compound  symmetry  method  result
C4H5ON2I  P-1  r²SCAN+rVV10  n-type DOS effective mass 3.9 m0; conduction band effective density of states Nc at 300 K 2e+20 cm^-3; energy separation to the next conduction band 0.11 eV; effective mass of a hole (m*h) 3.0 m0; density-of-states mass md* for holes 3.4 m0; VB effective density of states at 300 K 1.6e+20 cm^-3
TlYGeCl₆  P312  r²SCAN+rVV10  n-type DOS effective mass 5.1 m0; conduction band effective density of states Nc at 300 K 2.9e+20 cm^-3; energy separation to the next conduction band 0.10 eV; effective mass of a hole (m*h) 2.0 m0; density-of-states mass md* for holes 1.9 m0; VB effective density of states at 300 K 6.6e+19 cm^-3
EuGe(BO₃)₂  R-3  r2SCAN  n-type DOS effective mass 0.83 m0; conduction band effective density of states Nc at 300 K 1.9e+19 cm^-3; CB1–CB2 separation within the CBM spin channel 0.99 eV; VB1–VB2 splitting in the spin channel of the VBM 0.00 eV
NaAuO₂  Cmcm  r2SCAN  n-type DOS effective mass 1.7 m0; conduction band effective density of states Nc at 300 K 5.4e+19 cm^-3; energy separation to the next conduction band 0.00 eV; effective mass of a hole (m*h) 2.2 m0; density-of-states mass md* for holes 2.6 m0; VB effective density of states at 300 K 1.1e+20 cm^-3